Computed values

At the RPBE//rev-vdW-DF2 level, Ru(C2H5)(CO)(a) → Ru(CO)(a) + C2H5(a) on the ruthenium (10-15) surface shows an activation barrier from the adsorbed reactant of 0.31 eV.